r2SCAN meta-GGA predicts that Y4CdPdAg2 (P4/mmm) (1 + 1 superlattice) has a density of states within about 0.4 eV of the Fermi energy of 0.653 states/eV per atom. WC predicts that CrMoB (P4/mbm) (1 + 1 superlattice) has a density of states within about 0.4 eV of the Fermi energy of 0.763 states/eV per atom. rMS-RPBEl gives CaPd2SnSi (I4mm) a density of states within about 0.4 eV of the Fermi energy of 0.490 states/eV per atom. r2SCAN meta-GGA predicts that Sc4Fe4Si3Ge (Pm) (remark: doubtful: a missing or small moment may come from starting with too little spin, or none) has a density of states within about 0.4 eV of the Fermi energy of 0.972 states/eV per atom.